DFT results

With HSE06, we obtain for a complex of a single vacancy and Al on a lattice site in diamond cubic silicon (global-minimum configuration found for each charge state) (remark: it may have changed its form) a ΔEf (q = 0) at a hydrostatic volume change ΔV/V0 = -1.5% of -191 meV, a ΔEf (q = 0) at a hydrostatic volume change ΔV/V0 = +1.5% of 104 meV, a formation energy relative to the unstrained crystal at +2% biaxial strain in the (001) plane, most stable orientation, defect charge 0 of 32 meV and a change in defect formation energy at -1% strain under uniaxial stress along [110] for charge state 0, most favorable orientation of -133 meV.
With HSE06, we obtain for an Ir interstitial in alpha-alumina (global-minimum configuration found for each charge state) (remark: the same atoms are lower as another defect; not checked against measurements) a change in defect formation energy at -1.5% volumetric strain under hydrostatic deformation, charge state +3, Fermi level at the VBM of 487 meV, a change in defect formation energy at +1.5% volumetric strain under hydrostatic deformation, charge state +3, Fermi level at the VBM of -470 meV, a change in defect formation energy at -2% biaxial strain in the (001) plane for charge state +3, with the Fermi level at the VBM of 708 meV, a change in defect formation energy at +2% biaxial strain in the (001) plane for charge state +3, with the Fermi level at the VBM of -76 meV, a formation energy at -1% strain under [100] uniaxial stress relative to the unstrained crystal, charge state +3, energetically most favourable orientation, Fermi level at the valence band maximum of 127 meV and a formation energy at +1% strain under [100] uniaxial stress relative to the unstrained crystal, charge state +3, energetically most favourable orientation, Fermi level at the valence band maximum of -12 meV.
Calculations on a complex of vanadium at the Si position and Sc at the Si position in 4H-silicon carbide (global-minimum configuration found for each charge state) with HSE06 (remark: not checked against measurements) yield a change in defect formation energy at -1.5% volumetric strain under hydrostatic deformation, charge state +1, Fermi level at the VBM of 237 meV, a change in defect formation energy at +1.5% volumetric strain under hydrostatic deformation, charge state +1, Fermi level at the VBM of -233 meV, a change in defect formation energy at -2% biaxial strain in the (001) plane for charge state +1, with the Fermi level at the VBM of 716 meV, a formation energy at -1% strain under [100] uniaxial stress relative to the unstrained crystal, charge state +1, energetically most favourable orientation, Fermi level at the valence band maximum of 178 meV and a formation energy at +1% strain under [100] uniaxial stress relative to the unstrained crystal, charge state +1, energetically most favourable orientation, Fermi level at the valence band maximum of -123 meV.
Calculations on a complex of the N self-interstitial and Mn at the Ga position in wurtzite gallium nitride (global-minimum configuration found for each charge state) with HSE06 (remark: not checked against measurements) yield a change in defect formation energy at -1.5% volumetric strain under hydrostatic deformation, charge state +1, Fermi level at the VBM of 200 meV, a change in defect formation energy at +1.5% volumetric strain under hydrostatic deformation, charge state +1, Fermi level at the VBM of -194 meV, a change in defect formation energy at -2% biaxial strain in the (001) plane for charge state +1, with the Fermi level at the VBM of 596 meV, a change in defect formation energy at +2% biaxial strain in the (001) plane for charge state +1, with the Fermi level at the VBM of -475 meV, a formation energy at -1% strain under [100] uniaxial stress relative to the unstrained crystal, charge state +1, energetically most favourable orientation, Fermi level at the valence band maximum of 105 meV and a formation energy at +1% strain under [100] uniaxial stress relative to the unstrained crystal, charge state +1, energetically most favourable orientation, Fermi level at the valence band maximum of -103 meV.